Compound, Space group, Case, Method, Remark, Average electron effective mass [m₀]
ordered MoS₀.₂₅Se₁.₇₅, #6, -1% uniaxial strain parallel to [100], r²SCAN+D3(BJ), doubtful, 0.58
ordered Ge₀.₅Si₀.₅O₂, #9, (001) plane strained biaxially by +1.6%, revPBE, -, 0.78
Ba₂InNbO₆, #123, (001) plane strained biaxially by -1%, PBE, doubtful: the gap is so narrow that the bands may be inverted, 0.45
LiH2N, P42/ncm, -, optB88-vdW, -, 0.51
ordered Sc₀.₈Ga₀.₂N, #166, lattice fixed to that of Sc₄InN₅, LDA, doubtful: the gap is so narrow that the bands may be inverted, 0.30
Ca2BiCl, P3m1, -, PBEsol, -, 0.23
ordered MgSn₀.₅Ge₀.₅O₃, #146, -1% uniaxial strain parallel to [112̄0], revPBE+D3, -, 0.31
ordered Sr₀.₅Ca₁.₅ZnP₂, #38, -, r2SCAN, -, 0.50